DFT results

compound, case, functional, remark, result
"SiO2 (amorphous, dried, strained exposed Si, 1.4 free OH/nm²)", "reaction [C4H9S]* + Ru(EtCp)2 → EtCp* + [C4H9S]Ru(EtCp) (Ru(EtCp)2 = bis(ethylcyclopentadienyl)ruthenium) at a full inhibitor layer of butanethiol (bound by BuSH → C4H9S* + H*; 0.7 per nm²), 10 Pa gas pressure, 1.45 nm² cell", transition-state theory on rev-vdW-DF2//r²SCAN+rVV10, "not checked against measurements; from a constrained structure, not a true saddle; one patch of a glass that a learned potential made; the slab has a lower form; with estimated vibrations", "log10 of the net rate per site in s⁻¹, ignoring competing reactions (150 °C) -29.2; log10 of the net rate per site in s⁻¹, ignoring competing reactions (250 °C) -24.2; log10 of the net rate per site in s⁻¹, ignoring competing reactions (350 °C) -20.8"
clean amorphous HfO2, "reaction Hf(NMe2)4 → Hf(NMe2)3* + NMe2* (Hf(NMe2)4 = tetrakis(dimethylamido)hafnium) at a full inhibitor layer of aniline (bound by aniline → C6H6N* + H*; 1.7 per nm²), less one molecule per cell,, lateral cell area: 1.19 nm²", ωB97M-V//r²SCAN+rVV10, not checked against measurements; one patch of a glass that a learned potential made; other bonds change too; the reference layer relaxed to a lower form, reaction energy (from the separated reactants to the adsorbed products) -4.29 eV
clean TiN(100), "dicobalt hexacarbonyl tert-butylacetylene adsorbed on a full inhibitor layer of aniline (bound by aniline → C6H6N* + ½ H2; 4.5 per nm²), less one molecule per cell,, 10 Pa gas pressure, 1.78 nm² cell", transition-state theory on rev-vdW-DF2//r²SCAN+rVV10, not checked against measurements; with estimated vibrations, "log10 of the equilibrium fractional coverage by the intact molecule, ignoring reactions (250 °C) -9.0"
clean (110) surface of tungsten, "trimethylaluminium adsorbed on a full inhibitor layer of butanethiol (bound by BuSH → C4H9S* + ½ H2; 6.1 per nm²), less one molecule per cell,, lateral cell area: 1.48 nm²", rev-vdW-DF2//r²SCAN+rVV10, not checked against measurements; the reference layer relaxed to a lower form, molecular adsorption energy (negative if bound) -0.38 eV
clean (100) surface of copper, "reaction Ru(EtCp)2 → C14H17Ru* + H* (by C-H scission; Ru(EtCp)2 = bis(ethylcyclopentadienyl)ruthenium), lateral cell area: 1.01 nm²", rev-vdW-DF2//r²SCAN+rVV10, r2SCAN+rVV10 missed its lab check on barriers; crowded by its periodic images, activation barrier (from the adsorbed state) 1.16 eV
bare Ru(0001), "tetrakis(dimethylamido)hafnium adsorbed on a full inhibitor layer of (diethylamino)trimethylsilane (bound by SiMe3(NEt2) → SiC7H18N* + ½ H2; 1.9 per nm²), less one molecule per cell,, 1.57 nm² cell, gas at 10 Pa", transition-state theory on optB88-vdW//r²SCAN+rVV10, "not checked against measurements; the inhibitors move aside, over an unknown barrier; with estimated vibrations", "log10 of the equilibrium fractional coverage by the intact molecule, ignoring reactions (250 °C) 0.0"